Simulation summary

[PBEsol] Ta₆RhPt₅ (space group Immm, #71), (001) slab, 17.8 Å film: specific surface energy = 2.9 J/m^2
[HISS] Au5Sn (space group R32): DOS near EF (about ±0.4 eV) = 0.231 states/eV per atom
[r2SCAN] MoSn₂O₆ (space group P4₂/mnm, #136), (001) slab, 9.7 Å film: nearest-neighbor distance averaged over all atoms = 1.942 angstrom, z_max − z_min of the slab's atomic positions = 8.326 angstrom, minimum nearest-neighbour distance = 1.739 angstrom
[PBEsol] TiIrAl3 (space group Pm-3m), neutral Ir vacancy, 30-atom cell, from the pure elements: energy of formation = 3.5 eV